First-principles data

Task: estimate the r²SCAN + T-matrix and Boltzmann transport result for Hf on Al's site in α-Al2O3 (R-3c) (neutral, 1 unpaired electron, 1e20 defects/cm³, averaged over directions) (remark: this method missed its lab check; leaves out scattering by the defect's spin or reorientation; may not be converged in the phonon mesh).
Answer: reduction of the lattice thermal conductivity at 300 K 32 % and added thermal resistivity at 300 K 12 m K/kW

Task: estimate the HSE06 (partly with r²SCAN force constants) + T-matrix and Boltzmann transport result for vanadium at the gallium position in zinc blende AsGa (neutral defect with 2 unpaired electrons, concentration 1 × 10²⁰ cm⁻³) (remark: the same calculation in r2SCAN missed its lab check; leaves out scattering by the defect's spin or reorientation; from a small supercell, whose images affect the defect strongly).
Answer: reduction of the lattice thermal conductivity at 300 K 22 % and added thermal resistivity at 300 K 6.1 m K/kW

Task: estimate the r²SCAN + T-matrix and Boltzmann transport result for interstitial phosphorus (P_i) in 3C-CSi (F-43m) ([defect] = 1×10²⁰ cm⁻³, q = +5, ignoring scattering from mobile carriers) (remark: this method missed its lab check on dopants that give free carriers; the defect's scattering is probably a little low; may not be converged in the phonon mesh).
Answer: reduction of the lattice thermal conductivity at 300 K 48 % and added thermal resistivity at 300 K 1.9 m K/kW

Q: What does r²SCAN + T-matrix and Boltzmann transport give for Ge on Ga's site in zinc-blende GaSb (F-43m) (charge +1, no free-carrier scattering, 1e20 defects/cm³) (remark: this method missed its lab check on dopants that give free carriers; the defect's scattering is probably a little low; the change in the bonds probably reaches beyond the atoms calculated)?
A: The reduction of the lattice thermal conductivity at 300 K is 5.4 % and the added thermal resistivity at 300 K is 1.6 m K/kW.

Q: What does HSE06 (partly with r²SCAN force constants) + T-matrix and Boltzmann transport give for Sb on Ga's site in zinc-blende GaP (F-43m) (charge +2, no free-carrier scattering, 1e20 defects/cm³) (remark: the same calculation in r2SCAN missed its lab check on dopants that give free carriers; the defect's scattering is probably a little low)?
A: The reduction of the lattice thermal conductivity at 300 K is 44 % and the added thermal resistivity at 300 K is 7.0 m K/kW.

Q: What does HSE06 (partly with r²SCAN force constants) + T-matrix and Boltzmann transport give for selenium at the phosphorus position (SeP) in zinc blende InP ([defect] = 1×10²⁰ cm⁻³, q = +1, ignoring scattering from mobile carriers) (remark: the same calculation in r2SCAN missed its lab check on dopants that give free carriers; the defect's scattering is probably a little low)?
A: The reduction of the lattice thermal conductivity at 300 K is 47 % and the added thermal resistivity at 300 K is 12 m K/kW.

Task: estimate the r²SCAN + T-matrix and Boltzmann transport result for hafnium at the aluminum position (HfAl) in wurtzite AlN (defects of charge +1 at 1×10²⁰ cm⁻³, no scattering by free electrons or holes, mean over crystal directions) (remark: this method missed its lab check on dopants that give free carriers; the defect's scattering is probably a little low).
Answer: reduction of the lattice thermal conductivity at 300 K 67 % and added thermal resistivity at 300 K 5.9 m K/kW

Q: What does r²SCAN + T-matrix and Boltzmann transport give for Sb on C's site in C (Fd-3m) (charge +1, no free-carrier scattering, 1e20 defects/cm³) (remark: this method missed its lab check on dopants that give free carriers)?
A: The reduction of the lattice thermal conductivity at 300 K is 80 % and the added thermal resistivity at 300 K is 1.8 m K/kW.

Task: estimate the PBEsol (partly with r²SCAN force constants) + T-matrix and Boltzmann transport result for W on Ga's site in β-Ga2O3 (C2/m) (octahedral Ga site, charge +3, no free-carrier scattering, 1e20 defects/cm³, averaged over directions) (remark: the same calculation in r2SCAN missed its lab check on dopants that give free carriers; the defect's scattering is probably a little low; the change in the bonds probably reaches beyond the atoms calculated; probably a little high, from the phonon mesh).
Answer: reduction of the lattice thermal conductivity at 300 K 41 % and added thermal resistivity at 300 K 41 m K/kW

Q: What does PBEsol (partly with r²SCAN force constants) + T-matrix and Boltzmann transport give for the phosphorus monovacancy (V_P) in zinc blende AlP (F-43m) ([defect] = 1×10²⁰ cm⁻³, q = +3, ignoring scattering from mobile carriers) (remark: the same calculation in r2SCAN missed its lab check on dopants that give free carriers; the defect's scattering is probably a little low; a lower structure may have been missed; this charge state may not be the stable one)?
A: The reduction of the lattice thermal conductivity at 300 K is 62 % and the added thermal resistivity at 300 K is 20 m K/kW.

Task: estimate the HSE06 (partly with r²SCAN force constants) + T-matrix and Boltzmann transport result for As on Hf's site in monoclinic HfO2 (P21/c) (charge -1, no free-carrier scattering, 1e20 defects/cm³, averaged over directions) (remark: the same calculation in r2SCAN missed its lab check on dopants that give free carriers; the defect's scattering is probably a little low; the host's anharmonic force constants fit less well than usual).
Answer: reduction of the lattice thermal conductivity at 300 K 11 % and added thermal resistivity at 300 K 9.0 m K/kW

Task: estimate the HSE06 (partly with r²SCAN force constants) + T-matrix and Boltzmann transport result for interstitial hydrogen (H_i) in MgO (Fm-3m) ([defect] = 1×10²⁰ cm⁻³, q = -1, ignoring scattering from mobile carriers) (remark: the same calculation in r2SCAN missed its lab check on dopants that give free carriers; the defect's scattering is probably a little low).
Answer: reduction of the lattice thermal conductivity at 300 K 25 % and added thermal resistivity at 300 K 6.0 m K/kW